NbRhSi [No. 62] | HSE06 hybrid DFT | N(E) within ~0.4 eV of E_F 0.241 states/eV per atom
Ta3Nb2VC6 [No. 156], Ti at the Ta position (site 2 of 3), on 1 of 12 sublattice sites | DFT (PBEsol) | N(E) within ~0.4 eV of E_F 0.367 states/eV per atom
Hf4TaMo3Ge4 [No. 6] | r2SCAN meta-GGA | N(E) within ~0.4 eV of E_F 0.326 states/eV per atom | excess enthalpy over a mechanical mixture of Pnma HfMoGe and Pnma HfTaGe -23.96 meV atom⁻¹
TiAu2 [No. 139], Rh at the Ti position, on 1 of 9 sublattice sites | MS0 | N(E) within ~0.4 eV of E_F 0.523 states/eV per atom | electron spin polarization in an energy window around E_F 22.65 % | max. atomic spin moment m_s 0.820 μ_B
ScNiZn3 [No. 221], neutral antisite Zn on the Ni sublattice, supercell size: 30 atoms | HSE06 hybrid DFT | N(E) within ~0.4 eV of E_F 0.357 states/eV per atom
Sr2Pd3CuZn4 [No. 115] | BEEF-vdW | N(E) within ~0.4 eV of E_F 0.381 states/eV per atom
Zr4Zn3Al [No. 123], neutral vacancy on the Zn sublattice (site 1 of 2), supercell size: 32 atoms | r2SCAN meta-GGA | N(E) within ~0.4 eV of E_F 0.724 states/eV per atom
Pt5S4Se6 [No. 156], neutral antisite Se on the Pt sublattice (site 2 of 5), supercell size: 60 atoms | rVV10 | N(E) within ~0.4 eV of E_F 0.234 states/eV per atom
Ta2Ti3WMo10 [No. 47] | HSE06 hybrid DFT | N(E) within ~0.4 eV of E_F 0.714 states/eV per atom
WMoSn [I4/mmm], neutral Sn vacancy, 30-atom cell | DFT (PBEsol) | N(E) within ~0.4 eV of E_F 0.517 states/eV per atom
Ca3Au4Sn [R-3m], neutral Ca vacancy (14-fold site), 32-atom cell | DFT (PBEsol) | N(E) within ~0.4 eV of E_F 0.366 states/eV per atom
Nb4WC2N3 [No. 187], Mo at the W position, on 1 of 4 sublattice sites | r2SCAN meta-GGA | N(E) within ~0.4 eV of E_F 0.326 states/eV per atom
Zr4NiGa [No. 97], Zn at the Ni position, on 1 of 4 sublattice sites | DFT (PBEsol) | N(E) within ~0.4 eV of E_F 1.124 states/eV per atom
Fe4Pt3Ni5 [No. 6] | r2SCAN meta-GGA | N(E) within ~0.4 eV of E_F 0.744 states/eV per atom | electron spin polarization in an energy window around E_F -61.74 % | max. atomic spin moment m_s 3.192 μ_B
La2IrGe3 [No. 191], Ru at the Ir position, on 1 of 4 sublattice sites | DFT (PBEsol) | N(E) within ~0.4 eV of E_F 0.478 states/eV per atom
La3CoC4 [No. 2] | WC | N(E) within ~0.4 eV of E_F 0.337 states/eV per atom
MnRuFeAl [No. 160] | BLYP (remark: doubtful: the average over energy may be far from the value at the Fermi level itself, and can even change the other way) | N(E) within ~0.4 eV of E_F 0.578 states/eV per atom
W2MnB2 [No. 127], neutral O at an interstitial site, supercell size: 30 atoms | HSE06 hybrid DFT (remark: not the ground state) | N(E) within ~0.4 eV of E_F 0.268 states/eV per atom | electron spin polarization in an energy window around E_F 15.00 % | net spin magnetisation per cell 17.59 μ_B
Sc3HfCu2 [No. 123], neutral vacancy on the Cu sublattice, supercell size: 24 atoms | DFT (PBEsol) | N(E) within ~0.4 eV of E_F 1.086 states/eV per atom
Sc2SbSe [No. 62], Sn at the Sb position, on 1 of 8 sublattice sites | SG4 | N(E) within ~0.4 eV of E_F 0.498 states/eV per atom
Mg5Sc3 [No. 139] | OFR2 | N(E) within ~0.4 eV of E_F 0.842 states/eV per atom
Ti6Ir7Al16 [No. 225], neutral vacancy on the Ir sublattice (site 2 of 2), supercell size: 29 atoms | r2SCAN-L | N(E) within ~0.4 eV of E_F 0.515 states/eV per atom
Sr2TaO4 [No. 139] | DFT (PBEsol) | N(E) within ~0.4 eV of E_F 0.342 states/eV per atom
SrRhPF [No. 129], In at the Rh position, on 1 of 8 sublattice sites | DFT (PBEsol) | N(E) within ~0.4 eV of E_F 0.384 states/eV per atom